| Crystal | Space group | Case | Functional | Result |
|---|---|---|---|---|
| Zn2SSe | P3m1 | - | r²SCAN | calculated maximum gap around the Fermi energy 2.229 eV; calculated energy gap between occupied and unoccupied states 2.229 eV |
| SiP | - | 2D slab | SCAN | ionisation energy 6.05 eV |